RuCoAl2 (Pmm2, #25), neutral interstitial carbon atom (C_i), 24-atom supercell / HISS / density of states within about 0.4 eV of the Fermi energy 0.204 states/eV per atom
linzhiite (FeSi2), (110) facet, 11.4 Å thick film / optB86b-vdW / density of states within about 0.2 eV of the Fermi energy 0.368 states/eV per atom
Al3As2Sb (Pm), neutral As vacancy (site 3 of 4), 48-atom cell / r2SCANh (remark: doubtful) / calculated largest E_g near the Fermi energy 0.629 eV / calculated energy separation between the highest filled and lowest empty states 0.629 eV
TlZnCl3 (Cc, #9), neutral zinc on the thallium site (Zn_Tl), 30-atom supercell / HSE06 (remark: doubtful: it relaxed to a cell whose proportions differ from the given one's by over 8%) / calculated largest E_g near the Fermi energy 2.453 eV / calculated energy separation between the highest filled and lowest empty states 1.833 eV / total spin moment m_s of the cell 1 Bohr magnetons / largest on-site spin moment 0.378 Bohr magnetons
NaSrAs (F-43m, #216) / SOGGA / m_e* 0.17 m_e
TaTi4C5(001) slab (I4/m, #87), 8.7 Å thick film / MS-B86bl / work function 3.87 eV
Ti6N2O(10-10) slab (P-31m, #162), 17.8 Å thick film / SevenNet-l3i5 (machine-learned potential) / surface energy γ 1.66 J/m²
Ti5V3Al2N6 (P3m1, #156) / HSE06 / formation energy from the elements -1.36 eV/atom
V4Co5Sb5 (I-4, #82) / LDA / calculated largest E_g near the Fermi energy 0.574 eV / calculated energy separation between the highest filled and lowest empty states 0.574 eV
Al5PAs2Sb2 (R3m, #160), neutral aluminum monovacancy (V_Al) (site 4 of 5), 70-atom supercell / r²SCAN (remark: doubtful) / total spin moment m_s of the cell 1.003 Bohr magnetons
In6GaAs7 (R3m, #160) / PBEsol+D3 (remark: doubtful: it includes the strain energy of another functional's geometry) / formation energy from the elements -0.20 eV/atom
TaMo3Si2Ge6 (Pm, #6), neutral molybdenum monovacancy (V_Mo) (next to 7 Ge and 2 Si), vs. pure elements, 24 atoms/cell / SevenNet-0 (machine-learned potential) / E_form 1.36 eV
Se2S (P21), As substituting for Se (site 2 of 2), 1 in 24 / evGW0@r2SCAN / calculated energy separation between the highest filled and lowest empty states 1.325 eV
NbIr (P4/mmm), Sb substituting for Ir, 1 in 16 / LDA / density of states within about 0.4 eV of the Fermi energy 0.751 states/eV per atom
Mg8SiGe3O16 (Pm, #6) / OFR2 / m_e* 0.40 m_e
CaCu2O3 (Pmmn, #59) / AM05 / density of states within about 0.4 eV of the Fermi energy 0.286 states/eV per atom
γ-PdCl2 (P21/c), sheet, 1 layer / HSE06 / IP 7.70 eV
Hf3Fe2Cu (P4/mmm) / HSE06 (remark: doubtful: it includes the strain energy of another functional's geometry) / formation energy from the elements 0.07 eV/atom
Ra2LaOsO6(110) slab (Fm-3m, #225), 6.1 Å thick film / PBEsol (remark: not the ground state) / IP 2.68 eV
InGa4Bi, (11-20) slab, ~7 Å thick, outermost Ga replaced by Sn / LDA / work function 3.99 eV
scheelite-type YVO4, substitutional antimony on the vanadium site (Sb_V), 1 in every 4 substituted / r²SCAN / lattice parameter a 5.091 Å / length of lattice vector c 11.16 Å / mean distance between the dopant and its 4 nearest neighbours 1.883 Å / ΔV/V (per-atom volumes) 1.911 %
CdHg4Se2Te3 (F222, #22), substitutional antimony on the tellurium site (Sb_Te) (next to 4 Hg), 1 in every 9 substituted / r2SCAN+D4 (remark: doubtful: it includes the strain energy of another functional's geometry) / substitution energy E_sub 1.10 eV
Ge2Te3 (R-3m), (11-20) surface, 8.1 Å film / r²SCAN (remark: doubtful: this method may have relaxed the cell to another structure than the given one) / calculated minimum direct band gap 0.319 eV
FePd6Zn5 (C2/m), (100) surface, 6.5 Å film / r2SCAN+rVV10 / net magnetization 0.31 μB per atom
NaZr2AsTe2(11-20) slab (R-3m, #166), 7.9 Å thick film / r2SCAN+SOC / calculated VBM–CBM gap 0.00 eV
BaIr2Sn2 (Cmme) / SG4 / density of states within about 0.4 eV of the Fermi energy 0.577 states/eV per atom
In2GaBP4 (Pm) / r²SCAN / lattice parameter a 6.679 Å / cell parameter along the b axis 3.861 Å / length of lattice vector c 6.781 Å
ScInSe2 (R-3m), (11-20) surface, 9.6 Å film / r²SCAN / IP 4.18 eV
K2Ag2GeSe4(010) slab (Fddd, #70), 6.8 Å thick film / HSE06 / calculated minimum direct band gap 2.555 eV
Ni8Sb(001) slab (I4/mmm, #139), 3.6 Å thick film / r²SCAN / net magnetization 0.54 μB per atom
InAs(001) slab (P4_2/mnm, #136), 8.6 Å thick film / PBEsol+D3(BJ) (remark: doubtful: it includes the strain energy of another functional's geometry) / surface energy γ 0.75 J/m²; vs experiment: InAs (F-43m): surface energy = 0.43 J/m² (single crystal, (110) face, indentation)
Pd4Au5(100) slab (I4/mmm, #139), 17.0 Å thick film / r²SCAN / work function 4.86 eV